Formula & Symmetry & Case & Method & Result \\
\hline
Nb$_3$P$_2$ & #83 & start: r²SCAN & G0W0@r2SCAN & inelastic lifetime τ of 2 eV electrons in the G0W0 approximation 7.0 fs; G₀W₀ IMFP for 2 eV electrons 1.9 nm; G0W0 hole lifetime at 2 eV 8.3 fs; G0W0 hole inelastic mean free path at 2 eV 1.62 nm; G₀W₀ IMFP for 5 eV electrons 0.4 nm \\
Ni4AlGe3 & Cm & - & G0W0@r2SCAN & inelastic lifetime τ of 2 eV electrons in the G0W0 approximation 9.1 fs; G₀W₀ IMFP for 2 eV electrons 5.8 nm; G₀W₀ IMFP for 5 eV electrons 1.8 nm; G0W0 hole lifetime at 2 eV 4.5 fs; G0W0 hole inelastic mean free path at 2 eV 0.5 nm \\